formula, space group, system, method, remark, result
HfZrO4, "Pc, monoclinic", "hydrogen–hydrogen defect pair (H_i–H_i), polar orthorhombic polymorph, (001) planes occupied alternately by hafnium and zirconium, defect with net charge -1, electron spin 1/2 and symmetry close to C1", DD-PBE0 on HSE06 geometries, this charge is never the stable one, total net spin on hydrogen atoms 0.30 electrons; total net spin on hafnium atoms 0.04 electrons; total net spin on oxygen atoms 0.20 electrons; total net spin on zirconium atoms 0.46 electrons
low quartz (SiO2), -, "vacancy–hydrogen defect pair (Va_O–H_i), spin-1/2 center with charge 0 and roughly C1 symmetry", DD-PBE0 on HSE06 geometries, this charge is never the stable one, total net spin on hydrogen atoms 0.00 electrons; total net spin on oxygen atoms 0.35 electrons; total net spin on silicon atoms 0.65 electrons
anatase TiO2, "I41/amd, tetragonal", "nitrogen–hydrogen defect pair (N_O–H_i), charge state +1, total spin 1/2, point group approx. Cs", r²SCAN on HSE06 geometries, this charge is never the stable one, total net spin on hydrogen atoms 0.05 electrons; total net spin on nitrogen atoms 0.75 electrons; total net spin on oxygen atoms 0.24 electrons; total net spin on titanium atoms -0.04 electrons
diamond cubic Si, Fd-3m, "interstitial H next to interstitial O, charge 0, spin 1/2, about Cs symmetry", PBEsol on HSE06 geometries, this charge is never the stable one; probably depends on the cell's size, total net spin on hydrogen atoms 0.05 electrons; total net spin on oxygen atoms 0.01 electrons; total net spin on silicon atoms 0.94 electrons
beta-Si3N4, -, "vacancy–hydrogen defect pair (Va_N–H_i), -1 charge state, spin-1/2, at the N site with 3 Si neighbors at an average distance of 1.74 Å, near-C1 symmetry", DFT-HSE06, this charge is never the stable one, total net spin on hydrogen atoms 0.09 electrons; total net spin on nitrogen atoms 0.27 electrons; total net spin on silicon atoms 0.65 electrons
rutile SnO2, P42/mnm, "N on O's site next to interstitial H, charge +1, spin 1/2, about Cs symmetry", PBEsol on HSE06 geometries, "a lower, rearranged state exists", total net spin on hydrogen atoms 0.00 electrons; total net spin on nitrogen atoms 0.85 electrons; total net spin on oxygen atoms 0.17 electrons; total net spin on tin atoms -0.02 electrons
zircon-type HfSiO4, -, "nitrogen–hydrogen defect pair (N_O–H_i), spin-1/2 center with charge -1 and roughly C1 symmetry", PBEsol on HSE06 geometries, this charge is never the stable one; not a gapped ground state in this method, total net spin on hydrogen atoms 0.01 electrons; total net spin on hafnium atoms 0.70 electrons; total net spin on nitrogen atoms 0.00 electrons; total net spin on oxygen atoms 0.24 electrons; total net spin on silicon atoms 0.04 electrons
cubic Y2O3, -, "hydrogen at an interstitial site (H_i), spin-1/2 center with charge 0 and roughly C3 symmetry", DD-PBE0 on HSE06 geometries, this charge is never the stable one, total net spin on hydrogen atoms 0.63 electrons; total net spin on oxygen atoms 0.37 electrons; total net spin on yttrium atoms 0.00 electrons